Within DFT-r2SCAN, Al5Ga3Ba2 (Ibam) is found to have a 5p-projected electron count per Ba site in the occupied bands of 5.9, a mean energy of the filled barium 5p states measured from the Fermi level of -13.69 eV, a 4s-projected electron count per Ga site in the occupied bands of 1.1, a mean energy of the filled gallium 4s states measured from the Fermi level of -6.64 eV, a 4p-projected electron count per Ga site in the occupied bands of 2.5 and a mean energy of the filled gallium 4p states measured from the Fermi level of -2.95 eV.
SrMgAg2Al (I-4m2) was studied in DFT-r2SCAN, where its 4d-projected electron count per Ag site in the occupied bands equals 9.8, its mean energy of the filled silver 4d states measured from the Fermi level equals -5.35 eV, its 3p-projected electron count per Al site in the occupied bands equals 3.0 and its mean energy of the filled aluminum 3p states measured from the Fermi level equals -2.31 eV.
Ga2Au6Y (C2/m) was studied in DFT-r2SCAN, where its 4d-projected electron count per Y site in the occupied bands equals 2.1, its mean energy of the filled yttrium 4d states measured from the Fermi level equals -3.24 eV, its 5d-projected electron count per Au site in the occupied bands equals 9.7, its mean energy of the filled gold 5d states measured from the Fermi level equals -4.80 eV, its 4s-projected electron count per Ga site in the occupied bands equals 1.3 and its mean energy of the filled gallium 4s states measured from the Fermi level equals -6.91 eV.
C14H18N2O5 (P-1) was studied in r²SCAN+rVV10, where its 2p-projected electron count per N site in the occupied bands equals 3.6 and its occupied N 2p band center relative to the valence band maximum equals -5.87 eV.